{"formula": "a-InGaZnO4 (cooling rate 270 K/ps)", "case": "O atom (bonded to 2 In and 2 Zn; 2.87 Å from the defect) at interstitial H (charge -1; as a hydroxyl; nearest metals Zn at 2.6 Å, In at 2.7 Å, In at 2.7 Å, In at 2.7 Å and In at 2.9 Å)", "xc": "LAK on r2SCAN geometries", "remark": "such values missed their lab check; a learned potential made the glass; it may ionize in a larger cell; metals trap two of the electrons, and in HSE06 such forms are almost never as stable as charge +1", "¹⁷O quadrupolar coupling constant C_Q [MHz]": -1.62}
{"formula": "perovskite SrTiO3 with 1 Mg for Ti and 2 La for Sr in 8 formula units", "case": "lowest arrangement found, stress-free, space group P1, pseudocubic axes a ≤ b ≤ c", "xc": "PBEsol", "remark": "the same calculation in r2SCAN+rVV10 missed its lab check; functionals disagree on how polar it is; the cell is polar, so this may be a frozen ferroelectric's response; omits the quantum motion that keeps real SrTiO3 non-polar", "soft TO mode frequency for E ∥ a [cm-1]": 96, "soft-mode frequency (E ∥ b) [cm-1]": 96, "frequency of the soft mode polarized along c [cm-1]": 43, "soft-mode fraction of the ionic dielectric tensor component ε_ion,aa": 0.11, "relative weight of the soft mode in the phonon part of the permittivity (E ∥ b)": 0.41, "soft-mode share of the c-axis lattice permittivity": 0.12}
{"formula": "two-atom system of uncharged Tl and Bi in free space", "case": "spin treatment: unrestricted, state: lowest found", "xc": "scalar-relativistic r2SCAN", "number of excess majority-spin electrons at a distance of 0.5 Å": 2, "number of excess majority-spin electrons at a distance of 0.6 Å": 2, "number of excess majority-spin electrons at a distance of 0.7 Å": 2, "number of excess majority-spin electrons at a distance of 0.8 Å": 2, "number of excess majority-spin electrons at a distance of 0.9 Å": 2, "number of excess majority-spin electrons at a distance of 1 Å": 0.00}
{"formula": "gaseous MnH(CO)5", "xc": "PBE0-D3(BJ)", "Mn-H bond length (central atom to ligand) [Å]": 1.561, "Mn-C bond length (central atom to ligand) [Å]": 1.829, "intrinsic atomic orbital partial charge on the central manganese [e]": 0.40, "Bader charge of the central Mn atom [e]": 0.93}
{"formula": "amorphous In-Ga-Zn oxide (In:Ga:Zn = 1:3:2)", "case": "Ga atom (bonded to 4 O at 1.82 to 1.86 Å), defect-free, quenched sample 3", "xc": "r2SCAN with semicore states", "remark": "such values missed their lab check; a learned potential made the glass", "⁷¹Ga NMR quadrupolar coupling parameter C_Q [MHz]": -14.8}
{"formula": "ruthenium", "sg": "P63/mmc", "case": "substitutional Ti on the Ru site at the maximum of the generalized stacking fault energy (GSFE) curve for 1/3[-12-10] slip on the (10-10) plane", "xc": "r2SCAN", "Q_Bader(Ti), site nearest the fault plane [e]": 1.47, "nearest-neighbor distance of Ti on the site nearest the fault plane [Å]": 2.506, "Bader charge of Ti far from the fault [e]": 1.45, "shortest bond length of Ti in the bulk-like region away from the fault [Å]": 2.658, "defect relaxation volume away from the fault, in the bulk-like region [Å³]": 1.9}
{"formula": "K impurity at the Σ9 (221)[1-10] symmetric tilt grain boundary in face-centered cubic Au", "case": "solute on the Au site 3.1 Å away from the interface plane, boundary area of 0.77 nm² per solute atom", "xc": "r2SCAN", "remark": "this method missed its lab check", "energy change on moving the solute from a substitutional site in bulk Au to the segregation site [eV]": -0.55}
{"formula": "4H-silicon carbide", "sg": "P63mc", "case": "substitutional ruthenium impurity at the silicon site (RuSi), ground-state configuration in each charge state", "xc": "DD-r2SCAN", "remark": "not checked against measurements", "charge-state +1 relaxation volume, Fermi level pinned to the valence band edge [Å³]": 4.4, "trace of the relaxation volume tensor for q = +1, EF at the CBM [Å³]": 4.9, "rate of change of the formation energy with equibiaxial tensile strain in (001), charge +1, Fermi level at the top of the valence band [meV/%]": -153, "dE_f/dε for uniaxial stress ∥ [100] (ε > 0 in tension, q = +1, EF = E_VBM, min. over orientations) [meV/%]": -65, "strain coefficient of the formation energy (tension positive) for uniaxial loading along [100] with free lateral relaxation, most positive over orientations, charge +1, Fermi level at EV [meV/%]": -52}
{"formula": "near-interface Si dangling-bond defect backed by one N and two C at nitrided SiO2 on 4H-SiC(11-20)", "case": "0.6 Å into the 4H-SiC from interface 1, total charge 0, reaction: Si• + NH3 → Si-NH2 + H", "xc": "RPBE", "remark": "one path at one site in one model; the bonds that change differ from those named; not checked against measurements", "Ea (forward) [eV]": 1.34, "reverse reaction barrier [eV]": 0.01, "energy of the final state relative to the initial state [eV]": 1.33}
{"formula": "Si0.75Ge0.25 (001) surface, 2×1 reconstruction, no adsorbates", "case": "reaction SiH2Cl2(g) → SiHCl2* + H* (dissociative adsorption) at the two atoms of one dimer (bare Si and bare Si), in-plane supercell area 2.41 nm²", "xc": "RPBE//r2SCAN+rVV10", "remark": "not checked against measurements; one random arrangement of the alloy", "pre-reaction adsorption energy, negative when bound [eV]": 0.20, "reaction energy relative to the separated reactants [eV]": -1.60}
{"formula": "clean Si(001)-(2×1)", "case": "reaction SiH2(g) → SiH2* (addition to dangling bonds; the Si atom bridges the two sites) at neighbouring atoms of two dimers in one row (bare Si and bare Si), in-plane supercell area 2.36 nm²", "xc": "r2SCAN+rVV10", "remark": "a state with two lone dangling bonds may have a lower, spin-polarized form; a structure isn't fully relaxed", "zero-point energy correction to the reaction energy from the separated reactants to the product [eV]": 0.17}
{"formula": "Ta", "sg": "Im-3m", "case": "H trapped at a vacancy, H next to 5 Ta, including the vacancy's formation, H taken from H2 gas", "xc": "r2SCAN+rVV10 on rescaled r2SCAN geometries", "remark": "not checked against measurements", "solution energy without ZPE correction [eV]": 2.37, "solution energy including r2SCAN zero-point energy [eV]": 2.38}
{"formula": "gas-phase reaction Ru(hfac)2(CO)2 → Ru(hfac)2(CO) + CO", "case": "hfac: hexafluoroacetylacetonate", "xc": "r2SCAN-D4//PBE0-D3(BJ)", "remark": "the same calculation in ωB97M-V missed its lab check", "enthalpy of reaction at 298 K [kJ/mol]": 201.8}
{"formula": "strontium zinc antimonide SrZnSb2", "sg": "Pnma", "case": "r2SCAN-relaxed structure, b < c < a", "xc": "LAK + Boltzmann transport with a constant mean free path", "remark": "not checked against measurements; without dispersion, so weakly bound layers or chains may lie too far apart; its Fermi surface is small, so slight doping could change this greatly", "orbital MR (B ⊥ I, Bλ = 100 T nm, three-axis average) [%]": 7.9, "orbital MR (B ⊥ I, Bλ = 1000 T nm, three-axis average) [%]": 200, "longitudinal orbital magnetoresistance Δρ/ρ at Bℓ = 100 T nm, averaged over three axes [%]": 0.93, "longitudinal orbital magnetoresistance Δρ/ρ at Bℓ = 1000 T nm, averaged over three axes [%]": 10}
{"formula": "α-germanium", "case": "substitutional antimony (SbGe), net charge +1 per defect, number density 1 x 10^20/cm^3, scattering by free charge carriers excluded", "xc": "HSE06 (partly with r2SCAN force constants) + T-matrix and Boltzmann transport", "remark": "the same calculation in r2SCAN missed its lab check on dopants that give free carriers", "lattice thermal conductivity κL at 300 K in the mass-only approximation for defect scattering [W/m·K]": 57.6, "lattice thermal conductivity at 300 K with defect scattering from force-constant changes only [W/m·K]": 63.4}
{"formula": "clean TiN(100)", "case": "N atom (in C6H18N3Sn; bonded to 2 C and Sn, and to Ti of the surface; one of 2 alike) of reacted Sn(NMe2)4 (split into C6H18N3Sn (on Ti) and C2H6N (on Ti)), surface coverage 0.86 nm⁻²", "xc": "RPBE ΔSCF on r2SCAN+rVV10 geometries", "remark": "not checked against measurements; other products may be lower; the hole is probably overscreened in this small cell", "ΔBE(N 1s) relative to N bound to 2 C and Sn in TDMASn vapor after adding the pre-adsorption work function φ [eV]": -1.91}
{"formula": "amorphous In-Ga-Zn oxide (In:Ga:Zn = 3:1:2)", "case": "In atom (neighbours O at 2.08, 2.09, 2.11, 2.12 and 2.25 Å; nearest metal Ga at 3.12 Å; 4.31 Å from the defect) at an O vacancy (charge +1; the missing O was bonded to 1 In, 2 Ga and 1 Zn; nearest metals In at 1.8 Å, Ga at 2.1 Å, Zn at 2.1 Å, Ga at 2.2 Å and In at 3.8 Å)", "xc": "LAK on r2SCAN geometries", "remark": "not checked against measurements; a learned potential made the glass; it may ionize in a larger cell; the isotropic part lacks core polarization; this form is never the stable one in HSE06", "¹¹⁵In isotropic hyperfine coupling constant [MHz]": 87.0, "principal ¹¹⁵In hyperfine coupling constant of least magnitude [MHz]": 85.0, "principal hyperfine parameter Aii of ¹¹⁵In (second largest in magnitude) [MHz]": 86.0, "A_max(¹¹⁵In) (hyperfine principal value of largest magnitude) [MHz]": 91.0}
{"formula": "zinc-blende SiGe", "case": "silicon monovacancy paired with a substitutional carbon impurity at the silicon site (VSi–CSi), an ordered alloy, charge -1, spin 1/2, about Cs symmetry, nucleus: Si with 4 Ge at 2.39 to 2.45 Å, 2.42 Å from the atom with the most spin, mean of 2 alike", "xc": "HSE06", "remark": "the ground state is unsure; may be spin-contaminated; the isotropic part lacks core polarization", "eigenvalue of A(²⁹Si) closest to zero [MHz]": -17.7, "middle principal silicon-29 HFC value by magnitude [MHz]": -19.7, "silicon-29 hyperfine interaction along the principal axis of strongest coupling [MHz]": -32.9}
{"formula": "the aqueous cleavage of the Si-Br bond of SiH(SiH3)2-Br (a cluster model of silicon after a halogen's etch) by acid hydrolysis with H3O⁺", "case": "3 further explicit waters, etchant at 1 mol/L, associative path", "xc": "ωB97M-V/SMD//B3LYP-D4", "remark": "this method missed its lab check; probably too high, as the hydronium must stay beside the bond", "gas-phase electronic contribution to the activation free energy at 25 °C [kJ/mol]": 90.9, "continuum solvation term of the activation Gibbs energy ΔG‡ at 25 °C [kJ/mol]": -100.0, "zero-point correction to the Gibbs free energy barrier at 25 °C [kJ/mol]": 6.2, "thermal enthalpy contribution to ΔG‡ at 25 °C [kJ/mol]": -5.8, "−TΔS‡ at 25 °C [kJ/mol]": 66.0}
{"formula": "interstitial La atom in OSG (SiCOH) with two methyl groups per three Si atoms", "case": "charge state +1, averaged over the lowest-energy site in each cell", "xc": "r2SCAN", "remark": "this method missed its lab check; the glass is a bond-switching model", "distance from La to its nearest neighbor [Å]": 2.13}
{"formula": "one Co atom on a free-standing pristine PtSe2 monolayer with the octahedral 1T structure", "case": "at the relaxed adatom position", "xc": "r2SCAN+rVV10", "atoms-in-molecules (AIM) charge on Co [e]": 0.53, "distance of closest approach between Co and Se atoms [Å]": 2.40, "distance of closest approach between Co and Pt atoms [Å]": 2.64}
{"formula": "the reaction TaI* → Ta* + I* on Si-terminated TaSi2(10-12)", "xc": "optB88-vdW//rev-vdW-DF2", "remark": "the same calculation in rev-vdW-DF2 missed its lab check; the surface itself rearranges", "activation energy from the adsorbed reactant [eV]": 1.46}
{"formula": "reaction 2 Ni2Si(s) + Si2H6(g) → 4 NiSi(s) + 3 H2(g)", "xc": "RPBE//rev-vdW-DF2", "remark": "not checked against measurements", "reaction energy (electronic) [eV]": -0.76, "ΔG_rxn (200 °C, each gas at 1 bar) [eV]": -1.70, "ΔG_rxn (300 °C, each gas at 1 bar) [eV]": -1.87, "ΔG_rxn (400 °C, each gas at 1 bar) [eV]": -2.04}
{"formula": "gas-phase dissociative ionization e⁻ + IrCp(C4H6) → Ir(C4H6)⁺ + Cp + 2 e⁻", "case": "ligand: butadiene", "xc": "r2SCAN-D4//ωB97X-D3(BJ)", "remark": "not checked against measurements", "thermodynamic threshold energy at 0 K [eV]": 11.64}